Calculated properties

Calculations on trigonal Bi₃GeInTe₇ (P3m1) (at p = 1 GPa) with rVV10 yield an average volume per atom of 33.2 A^3/atom.

Calculations on hexagonal barium zirconium selenide (BaZrSe₃) (P6₃/mmc) (same cell size and shape as BaZrS₃) with GGA-PBE yield a mean NN distance of 2.820 Å and a mean Se-site bond distance (CN = 2) of 2.658 Å.

With PET-OMat-S (machine-learned potential), we obtain for cubic Pt₄ScZr (F4̄3m) a formation energy from the elements of -0.90 eV atom⁻¹.

With HSEsol, we obtain for trigonal Al₂GaInN₄ (P3m1) (ε_biax = +1% in the (0001) plane) a computed band gap of 2.30 eV.

With GGA-PBEsol, we obtain for orthorhombic BeCd₃S₂Se₂ (Cmm2) (remark: doubtful) a direction-averaged hole mass m_h (harmonic mean) of 0.935 m0.

With DFT-LDA, we obtain for tetragonal O₂PbSeV (P4/mmm) a formation energy from the elements of -1.36 eV atom⁻¹.

With GGA-PBE, we obtain for cubic LiNaO₈V₄ (F4̄3m) (same cell size and shape as NaLiTi₄O₈) a net magnetic moment μ of 0.43 μB per atom.

Calculations on orthorhombic HfO₅W (Pmma) (at p = 10 GPa) with GGA-PBEsol (remark: doubtful: the gap is so narrow that the bands may be crossed or inverted) yield a computed min. direct gap of 0.103 eV.